Computed values

According to r2SCAN meta-GGA, the (110) surface of Fe3Pt2Ni5 in P4/mmm, no. 123 (3.7 Å film) has a magnetization M of 1.47 μ_B/atom. At the PBEsol+SOC level, a slab cut parallel to the (001) plane of Ti2Co (about 10 Å thick ({100} on the underlying cubic axes)) shows a magnetization M of 0.04 μ_B/atom. According to DFT (PBEsol), the (010) surface of MnFe2Ga in Immm, no. 71 (4.0 Å film) has a magnetization M of 2.03 μ_B/atom. At the HSE06 hybrid DFT level, the (100) surface of EuPdGe3 in I4mm, no. 107 (8.9 Å film) shows a magnetization M of 1.39 μ_B/atom. At the r²SCAN+rVV10 level, TaCrAlC in P-6m2, no. 187 shows a magnetization M of 0.47 μ_B/atom. According to r2SCAN meta-GGA, Ta4Nb4Cr12Co3Ni in C2/m, no. 12 has a magnetization M of 0.48 μ_B/atom. At the HSE06 hybrid DFT level, the (001) surface of NiNbO4 in C2/m, no. 12 (6.1 Å film) shows a magnetization M of 0.17 μ_B/atom. According to HISS, the (110) surface of Rh4CoAl5 in P4/mmm, no. 123 (8.3 Å film) has a magnetization M of 0.10 μ_B/atom.